Simulation summary

MgPb₂ZnTe₄ (space group P3m1), on the lattice of MgHg2ZnTe4 by TPSS => calculated band gap 0.0 eV